Within r2SCAN, the (100) surface of orthorhombic La2Mo2O7 (Pnnm) (La-terminated, with O beneath and, on the other side, O-terminated, with La beneath) is found to have an average surface energy of 1.83 J/m² and an azimuthally averaged mean surface stress (tensile > 0) of -0.8 N/m.